First-principles data

formula	space group	case	functional	remark	result
substitution of C2H4NO2⁻ for H2O in aqueous [Fe(H2O)6]³⁺ to form [Fe(C2H5NO2)(OH)(H2O)4]²⁺	-	ligand, in any protonation state: glycinate	r2SCAN-D4/SMD//B3LYP-D4 with 12 explicit outer waters	the same calculation in ωB97M-V/SMD missed its lab check; the method's mean absolute error on like measurements is 1.9 log units	log10 K_assoc at T = 25 °C 10.1
amorphous SiO2 with 4.1 OH per nm²	-	(cyclopentadienyl)tris(dimethylamido)hafnium adsorbed on a full inhibitor layer of 1,2,4-triazole (bound by triazole + OH* → C2H2N3* + H2O; 3.4 per nm²), less one molecule per cell,, 1.45 nm² cell	transition-state theory on rev-vdW-DF2//r2SCAN+rVV10	not checked against measurements; one patch of a glass that a learned potential made; the slab has a lower form; with estimated vibrations	Arrhenius activation energy of molecular desorption at 250 °C 0.75 eV; log10 of the molecular desorption rate constant in s⁻¹ at 150 °C 10.2; log10 of the molecular desorption rate constant in s⁻¹ at 250 °C 11.9; log10 of the molecular desorption rate constant in s⁻¹ at 350 °C 13.1
the reaction TiF4* + SiCl3* → TiF3* + SiCl3F* on Si-terminated C54-TiSi2(111)	-	-	rev-vdW-DF2	this method puts whole depositions too far uphill	energy of reaction with all species adsorbed separately 0.20 eV
α-Al2O3	R-3c	Al-site As, charge -3, spin 1/2, about C1 symmetry, nucleus: O with 3 Al at 1.77 to 1.91 Å and 1 As at 2.01 Å, 2.01 Å from the atom with the most spin	PBEsol on HSE06 geometries	this charge is never the stable one	isotropic part of the ¹⁷O hyperfine tensor -25.8 MHz; electron–nuclear dipolar coupling constant T for ¹⁷O (A∥ = A_iso + 2T) -7.57 MHz; nuclear quadrupole coupling constant of ¹⁷O -1.65 MHz; net spin within the atom's Voronoi cell 0.055 electrons
Si(100)-(2×1), with one H on each dimer atom	-	one impact of a neutral 25 eV Ar atom, incident along the normal, on a line that passes 1.92 Å from Si 1.2 Å below the top and 0.14 Å from Si 2.5 Å below the top, slab at 0 K, at the moment of the greatest force on the projectile	r2SCAN+rVV10 on r2SCAN geometries	not checked against measurements; one trajectory, not a mean	relative potential energy (reference: substrate at rest, projectile far from the surface) 13.59 eV
gas-phase dissociation ZrCpH2⁺ → ZrCpH + H⁺	-	-	ωB97M-V//ωB97X-D3(BJ)	not checked against measurements	dissociation energy D_0 10.18 eV
gas-phase dissociative electron attachment e⁻ + InCl2(NHtBu) → InCl(NHtBu)⁻ + Cl	-	-	B2GP-PLYP-D3(BJ)//ωB97X-D3(BJ)	not checked against measurements	thermochemical threshold Eth(0 K) 1.19 eV
pair of neutral Y and Tc atoms in vacuum	-	lowest electronic state found, head-on collision, vs. center-of-mass energy	scalar-relativistic Hartree-Fock	not checked against measurements	closest-approach distance at 3000 eV 0.4705 Å
gaseous RuF6	-	name: ruthenium hexafluoride	PBE0-D3(BJ)//ωB97X-D3(BJ)	not checked against measurements; the double hybrid and the other functionals disagree	vertical ionization potential 13.35 eV
D022 Al3V	I4/mmm	D0_22 structure	r2SCAN	not checked against measurements	Se,closed/SFS (area ratio, closed electron pockets to total Fermi surface) 41 %; closed hole pocket share of the Fermi surface area 59 %
a free-standing (100) film of 8 cation layers cut from tetragonal (P42/nmc) HfO2	-	indexed on a 3.6 × 3.6 × 5.2 Å cell, with 3 × (O replaced by 2 F) on each face per 37 Å² cell	one-shot HSE06 on r2SCAN+rVV10 orbitals and geometries	not checked against measurements; it may have no barrier to the lower form; only metastable; the k-mesh can miss a band edge	E_vac − E_CBM(bulk) at the surface with the higher vacuum level 4.54 eV; bulk-based EA of the surface with the lower E_vac 4.36 eV
dissociation of adsorbed MoONCl into adsorbed MoON and Cl on Mo/N-terminated β-Mo2N(001)	-	-	rev-vdW-DF2	this method missed its lab check	forward activation barrier from the adsorbed reactant 0.54 eV
GaInO4Zn	R3m	Zn-site Sb, ordered structure, +3 charge state, defect concentration 1×10²⁰ cm⁻³, electron-phonon scattering neglected	HSE06 (partly with r2SCAN force constants) + T-matrix and Boltzmann transport	the same calculation in r2SCAN missed its lab check on dopants that give free carriers; the real, disordered material conducts heat much less well	⟨τph-def⁻¹⟩ at 0.5 THz (mass difference only) 0.0037 ns⁻¹; ⟨τph-def⁻¹⟩ at 1 THz (mass difference only) 0.068 ns⁻¹; ⟨τph-def⁻¹⟩ at 1.5 THz (mass difference only) 0.45 ns⁻¹; ⟨τph-def⁻¹⟩ at 2 THz (mass difference only) 2.6 ns⁻¹; ⟨τph-def⁻¹⟩ at 3 THz (mass difference only) 25 ns⁻¹; ⟨τph-def⁻¹⟩ at 4 THz (mass difference only) 40 ns⁻¹
aqueous scission of the silicon–oxygen bond in Si(OH)2F-OSiH3 (a molecular model for SiO2) by H3PO4 in the presence of H3O⁺	-	reactants plus 3 explicit H2O, preformed etchant complex conc. 1 M, associative mechanism, alt. to lowest path found	ωB97M-V/SMD//B3LYP-D4	this method missed its lab check	activation free energy at 25 °C (largest rise from the reactants or any earlier minimum) 71.1 kJ/mol
Ir(111)-(2×2) with 0.25 ML of O in fcc sites	-	N atom (in C10H28N5Ta; bonded to 2 C and Ta; N-C 1.32 to 1.47 Å, N-Ta 2.23 Å) of reacted Ta(NMe2)5 (split into C10H28N5Ta (on Ir and O) and 2 × H (on Ir)), surface coverage 0.98 nm⁻²	PBEsol ΔSCF on r2SCAN+rVV10 geometries	its lab check passed, but had no case like this; other products may be lower	N 1s core-level binding energy relative to EF (calibrated against one experimental peak) 397.69 eV
pair of neutral As and Pd atoms in vacuum	-	lowest state found, referenced to the free atoms	scalar-relativistic r2SCAN	not checked against measurements	pair potential V(r) at r = 0.7 Å 704.8 eV; pair potential V(r) at r = 0.8 Å 433.8 eV; pair potential V(r) at r = 0.9 Å 272.2 eV; pair potential V(r) at r = 1 Å 169.3 eV; pair potential V(r) at r = 1.1 Å 103.4 eV; pair potential V(r) at r = 1.2 Å 62.99 eV
WO2I(ads) → WO2(ads) + I(ads) on Si-terminated tetragonal WSi2(112)	-	-	harmonic transition-state theory on optB88-vdW//rev-vdW-DF2	the same calculation in rev-vdW-DF2 missed its lab check on barriers; the surface itself rearranges	log10(k_rev/s⁻¹) at 300 °C, per site at unit coverages 11.1
Si27C18O45H54 model of organosilicate glass (SiCOH) with a methyl-to-silicon ratio of 2:3	-	reaction Si-CH3 + CH3OH → Si-OCH3 + CH4 of one molecule with one Si-CH3 bond, after the molecule has cleaved one typical 1.85 Å bond between the attacked Si center with 3 O and 1 C ligands and a leaving C connected to 3 H and 1 Si at 111, 111 and 111 degrees to that bond	r2SCAN+rVV10	the glass is a bond-switching model	d(Si–O) between the attacked atom and the O from the molecule 1.62 Å
Ni/Si-terminated NiSi(111) with adsorbed SiI2	-	-	detailed balance with unit sticking on rev-vdW-DF2	this method missed its lab check on binding energies; the surface itself rearranges; a bond is so stretched that an adsorbate may be little more than its pieces; some starts fell apart, so it may be short-lived	log10 of the desorption rate constant in s⁻¹ at 200 °C -11.0; log10 of the desorption rate constant in s⁻¹ at 300 °C -6.1; log10 of the desorption rate constant in s⁻¹ at 400 °C -2.7
HF2⁻ attack on a Si(OSiH3)3-OSiH3 cluster representing SiO2 with Si–O bond rupture in aqueous medium	-	1 M etchant, 3 more waters treated explicitly, associative channel	r2SCAN-D4/SMD//B3LYP-D4	this method missed its lab check; the change with temperature is unreliable	log10 of the Eyring rate constant per bond (s⁻¹) at 80 °C and 1 M etchant 2.9
4H-SiC(0001), with one OH on each top Si atom	-	band of the O-H stretch of weakly hydrogen-bonded OH bonded to Si (one mode per cell) at the reacting site after the step O-H* + SiMe3(NMe2) → O-SiMe3* + HNMe2, 1.0 nm² cell	r2SCAN+rVV10	an idealized termination; the product may have lower forms	average bond length for the stretching mode 0.968 Å; k∥ (Cartesian, interatomic, along the bond) 46.3 eV/Å²; H-bond contact distance between H and O 2.27 Å
amorphous In-Ga oxide (In:Ga = 1:1)	-	Ga atom (bonded to 4 O; 3.04 Å from the defect) at an O vacancy holding two H (charge 0; as two H on metals; the missing O was bonded to 2 In and 1 Ga; nearest metals Ga at 1.9 Å, In at 2.1 Å, In at 2.2 Å, Ga at 3.6 Å and In at 3.7 Å)	r2SCAN	such values missed their lab check; a learned potential made the glass; the sign means little, as η is near 1	C_Q(⁷¹Ga) 17.8 MHz; electric field gradient asymmetry parameter 0.99
gaseous In(allyl)2	-	name: bis(allyl)indium	ωB97M-V//ωB97X-D3(BJ)	-	carbon 2p content of the orbital containing the added electron in the relaxed negative ion 44 %; indium 5p content of the orbital containing the added electron in the relaxed negative ion 26 %; indium 5s content of the orbital containing the added electron in the relaxed negative ion 22 %; r.m.s. radius of the attached electron's orbital in the geometry-optimised anion 2.6 Å
electron-induced heterolytic cleavage GeH(OH)2 → Ge(OH)2⁺ + H⁻ in the gas phase	-	-	r2SCAN-D4//ωB97X-D3(BJ)	not checked against measurements	thermochemical threshold Eth(0 K) 10.04 eV